Calculated properties

La4GeSb2Te [P2/m] / r2SCAN+rVV10 / L*: 65 / redness (a*): 0.00 / CIELAB yellow-blue coordinate b*: 0.00 / C*_ab: 0.00
Hf2RhGa2 [P4/mbm] / DFT (r2SCAN) / L*: 74 / redness (a*): 0.00 / CIELAB yellow-blue coordinate b*: -4 / C*_ab: 4
Pt₈La₂Si [Amm2] / DFT (r2SCAN) / L*: 81 / redness (a*): 2 / CIELAB yellow-blue coordinate b*: 4 / C*_ab: 5
Ca3Pt [Pnma] / DFT (r2SCAN) / L*: 82 / redness (a*): -4 / CIELAB yellow-blue coordinate b*: 13 / C*_ab: 13
ScCu2Au [Pmmn] / DFT (r2SCAN) / L*: 74 / redness (a*): 1 / CIELAB yellow-blue coordinate b*: 0.00 / C*_ab: 1
In₆Pd₄La [P6̄m2] / DFT (r2SCAN) / L*: 82 / redness (a*): 2 / CIELAB yellow-blue coordinate b*: 7 / C*_ab: 7
Ba2Mg4InSn3 [P-4m2] / DFT (r2SCAN) / L*: 75 / redness (a*): -4 / CIELAB yellow-blue coordinate b*: -6 / C*_ab: 7
Ni2Cu2Zn3 [Cmmm] / DFT (r2SCAN) / L*: 81 / redness (a*): 2 / CIELAB yellow-blue coordinate b*: 7 / C*_ab: 7
Ir₃Hf₂Si [R3̄m] / DFT (r2SCAN) / L*: 77 / redness (a*): 2 / CIELAB yellow-blue coordinate b*: 1 / C*_ab: 2
Au₃Zr₂ [P4/nmm] / DFT (r2SCAN) / L*: 78 / redness (a*): -2 / CIELAB yellow-blue coordinate b*: 2 / C*_ab: 3
Pt₂RhHf [P4/mmm] / DFT (r2SCAN) / L*: 76 / redness (a*): 5 / CIELAB yellow-blue coordinate b*: -7 / C*_ab: 8
Au₂Pd₃Mg [Cmmm] / DFT (r2SCAN) / L*: 80 / redness (a*): 1 / CIELAB yellow-blue coordinate b*: 4 / C*_ab: 4
GaMoHf₂ [P4/mmm] / DFT (r2SCAN) / L*: 75 / redness (a*): 0.00 / CIELAB yellow-blue coordinate b*: -4 / C*_ab: 4
NiTi₂Hf [P4/mmm] / DFT (r2SCAN) / L*: 79 / redness (a*): 4 / CIELAB yellow-blue coordinate b*: 8 / C*_ab: 9
ZrTi2Ir2In3 [Amm2] / DFT (r2SCAN) / L*: 79 / redness (a*): 2 / CIELAB yellow-blue coordinate b*: 2 / C*_ab: 3
Al₂AuRh [Amm2] / DFT (r2SCAN) / L*: 79 / redness (a*): -1 / CIELAB yellow-blue coordinate b*: 5 / C*_ab: 5
SnGaMo₄C₂ [P6̄m2] / DFT (r2SCAN) / L*: 76 / redness (a*): 9 / CIELAB yellow-blue coordinate b*: 3 / C*_ab: 10
marcasite-type cobalt ditelluride / DFT (r2SCAN) / L*: 73 / redness (a*): 1 / CIELAB yellow-blue coordinate b*: 1 / C*_ab: 2
GaMg₂Sr [Cmcm] / DFT (r2SCAN) / L*: 85 / redness (a*): 0.00 / CIELAB yellow-blue coordinate b*: -1 / C*_ab: 1
AgPtIr [P4/nmm] / DFT (r2SCAN) / L*: 89 / redness (a*): 2 / CIELAB yellow-blue coordinate b*: 4 / C*_ab: 4
monoclinic cobalt diantimonide [P2₁/c] / DFT (r2SCAN) / L*: 79 / redness (a*): 0.00 / CIELAB yellow-blue coordinate b*: -2 / C*_ab: 2
IrYB₄ [Cmmm] / DFT (r2SCAN) / L*: 66 / redness (a*): -1 / CIELAB yellow-blue coordinate b*: -7 / C*_ab: 8
Ga₇Cu₂Ca₃ [R3̄m] / DFT (r2SCAN) / L*: 83 / redness (a*): 2 / CIELAB yellow-blue coordinate b*: 2 / C*_ab: 3
La₅BaS₈ [I4̄] / DFT (r2SCAN) / L*: 53 / redness (a*): -1 / CIELAB yellow-blue coordinate b*: -7 / C*_ab: 7
Al₈Au₄LaSi [I4/mmm] / DFT (r2SCAN) / L*: 73 / redness (a*): -1 / CIELAB yellow-blue coordinate b*: -1 / C*_ab: 2
FeV₃Zr₂ [R3̄m] / DFT (r2SCAN) / L*: 83 / redness (a*): 0.00 / CIELAB yellow-blue coordinate b*: 4 / C*_ab: 4
Sn₂Ru [I4/mcm] / DFT (r2SCAN) / L*: 69 / redness (a*): 2 / CIELAB yellow-blue coordinate b*: -2 / C*_ab: 3
ZnAu₅Mg₄ [P4/mmm] / DFT (r2SCAN) / L*: 94 / redness (a*): -1 / CIELAB yellow-blue coordinate b*: -1 / C*_ab: 1
Y2ScAlN [P4/mmm] / DFT (r2SCAN) / L*: 78 / redness (a*): 0.00 / CIELAB yellow-blue coordinate b*: 3 / C*_ab: 3
Sn₂PdMgSr [I4̄m2] / DFT (r2SCAN) / L*: 73 / redness (a*): -2 / CIELAB yellow-blue coordinate b*: -4 / C*_ab: 4
InCa₂N [Cmcm] / DFT (r2SCAN) / L*: 71 / redness (a*): 3 / CIELAB yellow-blue coordinate b*: 2 / C*_ab: 4
TaNiB3 [Cmcm] / DFT (r2SCAN) / L*: 78 / redness (a*): -2 / CIELAB yellow-blue coordinate b*: 3 / C*_ab: 4